Simulation summary

Sc4CSeS2 in P-1, (001)-plane biaxial strain: +1.2%; PBEsol; mean density of states in a window of roughly ±0.4 eV centred on E_F: 0.332 states/eV per atom; strain energy: 3.133 meV atom⁻¹; mean in-plane normal stress in the tension-positive convention: 2.489 GPa
MoMnAs in P4/nmm; r2SCAN; mean density of states in a window of roughly ±0.4 eV centred on E_F: 0.566 states/eV per atom; largest on-site spin moment: 3.562 μB
In2TiTe3 in P21/m; TM; mean density of states in a window of roughly ±0.4 eV centred on E_F: 0.556 states/eV per atom
Ti5Mo3 in P4/mmm; r2SCAN; mean density of states in a window of roughly ±0.4 eV centred on E_F: 1.410 states/eV per atom